Nb2Ca2O7(110) surface (space group C2/m), 16.4 Å thick; rev-vdW-DF2; conduction band minimum below the vacuum level 3.01 eV
BaSc2As2 (space group I4/mmm), (101) surface, 4.2 Å film; SCAN+rVV10 (remark: doubtful: it includes the strain energy of another functional's geometry); surface formation energy 0.92 J/m²
BiSn3LiTe5(11-20) surface (space group R3m), 4.4 Å thick; HSEsol; calculated band-gap energy 1.52 eV
Al2Fe3Si3 (space group P-1), Hf atom occupying a Fe lattice site (12-fold site), substituted fraction x = 1/12; r²SCAN+rVV10; calculated E_LUMO − E_HOMO 0.041 eV
In3YN4 (space group Pm-3m), neutral N vacancy (next to 6 In), 32-atom host supercell; DFT (r2SCAN); density of states within about 0.4 eV of the Fermi energy 0.162 states/eV per atom
Ga2InScN4 (space group C2/m), neutral Ga vacancy, 32-atom simulation cell, with respect to the elemental phases; DFT-LDA (remark: doubtful: it includes the strain energy of another functional's geometry); defect formation energy 5.29 eV
Au3SnBi3, (10-11) film, about 14 Å thick (on the ordered crystal's own axes), with Pb for the outermost Bi; DFT (PBEsol); density of states within about 0.2 eV of the Fermi energy 0.419 states/eV per atom
InNiCoSb(100) surface (space group P21), 14.6 Å thick; DFT (r2SCAN); mean NN distance 2.538 Å; film thickness measured between the outermost atomic centers 14.11 Å; shortest interatomic contact 2.469 Å
Y2Co2Zn (space group P4/mbm), neutral Co-on-Y antisite, 30-atom cell; DFT-LDA; density of states within about 0.4 eV of the Fermi energy 1.081 states/eV per atom; spin polarisation near the Fermi level -20.46 %; net spin magnetization integrated over the cell 5.724 μ_B; largest local magnetic moment (spin contribution) 1.658 μ_B
Si2GeSn (space group Pmm2), Sb substituting for Sn (next to 2 Ge and 2 Sn), 1 in 8; DFT (PBEsol); ΔE_sub 0.40 eV
Zr2HfS6 (space group P-31m), 2D slab, number of layers: 1; HLE17; conduction band minimum below the vacuum level 6.54 eV
ordered In0.5Al0.5I2 (space group P21/m); HSEsol; calculated maximum gap around the Fermi energy 3.402 eV; calculated E_LUMO − E_HOMO 3.402 eV
La4Se3S5 (space group P1); MACE-MPA-0 (machine-learned potential); modulus of rigidity (Hill average) 34.55 GPa; Young's modulus (Voigt–Reuss–Hill average) 88.99 GPa; maximum phonon frequency at Γ (simulation cell) 291.2 1/cm; enthalpy of mixing ΔH_mix from the P21/c end members LaSe2 and LaS2 12.59 meV/atom; Poisson's ratio (Hill) 0.288; longitudinal sound velocity vl (polycrystalline) 4.624 km s⁻¹
WMoSn (space group I4/mmm); r²SCAN+SOC; density of states within about 0.4 eV of the Fermi energy 0.349 states/eV per atom
Al2Ga3Sb3Se3 (space group Pmm2); MS2 (remark: doubtful: it includes the strain energy of another functional's geometry); enthalpy of mixing ΔH_mix from the Pmm2 end members Al5Sb3Se3 and Ga5Sb3Se3 20.34 meV/atom
CuCoLa2O6 (space group R-3), neutral O self-interstitial, 40-atom host supercell; HSEsol; net spin magnetization integrated over the cell 8 μ_B; largest local magnetic moment (spin contribution) 1.006 μ_B
Ni12Co2TiZr (space group I4/mmm); DFT (PBEsol); polycrystalline shear wave velocity 3.193 km s⁻¹; ΘD (elastic) 475.2 K
SnMg7 (space group I4/mmm); MACE-MPA-0 (machine-learned potential); min. optical phonon freq. at Γ (imag. as negative) 79.06 1/cm
HgGeS, (11-20)-cut slab, around 9 angstroms thick, outermost germanium swapped out for silicon; DFT-LDA; ionization potential (IP) 5.28 eV
Ni4Pd, (110)-cut slab, thickness ≈ 8 Å, indexed as {210} in the underlying cubic cell; HSEsol (remark: doubtful); work function 4.22 eV
Al4Cu2Co(010) surface (space group Cm), 5.5 Å thick; DFT (r2SCAN) (remark: doubtful); work function 4.20 eV
Al4FeMn (space group P4/mmm); hybrid DFT (HSE06); density of states within about 0.4 eV of the Fermi energy 0.076 states/eV per atom; spin polarisation near the Fermi level -84.18 %; largest local magnetic moment (spin contribution) 1.514 μ_B
Cr4TaTi (space group F-43m), Hf atom occupying a Ti lattice site, substituted fraction x = 1/4; DFT (r2SCAN); a 6.886 Å; ⟨dNN⟩ (dopant site, 16-fold coordination) 2.906 Å; change in average atomic volume 1.288 %
Pd9Zr2Ca (space group P4/mmm), neutral Pd vacancy (site 3 of 4), 24-atom simulation cell, with respect to the elemental phases; r²SCAN+SOC (remark: doubtful: it includes the strain energy of another functional's geometry); defect formation energy 2.10 eV
La3CaTe4 (space group P63/mmc); WC; density of states within about 0.4 eV of the Fermi energy 0.618 states/eV per atom
LaAsS(010) surface (space group Pnma), 7.9 Å thick; DFT (PBEsol); ionization potential (IP) 4.30 eV
Co3Mn3Si2(11-20) surface (space group R3m), 7.9 Å thick; DFT (PBEsol) (remark: doubtful: the cells may be in different spin or electronic states, so their differences needn't come from the stated change); total magnetic moment per atom 0.77 μB per atom
Hf3GaN (space group Cmcm), (110) surface, 12.7 Å film; DFT (PBEsol); calculated band-gap energy 0.00 eV
Ti2Lu2O7 (space group C2/m), Hf atom occupying a Lu lattice site, substituted fraction x = 1/6; EV93; net spin magnetization integrated over the cell 0.994 μ_B; largest local magnetic moment (spin contribution) 0.365 μ_B
Cu2Ru3TaTi4 (space group R3m); PET-OMAD-S (machine-learned potential); bulk modulus B0 180 GPa
Al9Rh5Cu (space group R3); DFT (r2SCAN); formation energy from the elements -0.82 eV atom⁻¹
AuV8(110) surface (space group I4/mmm), 18.8 Å thick; hybrid DFT (HSE06); calculated band-gap energy 0.00 eV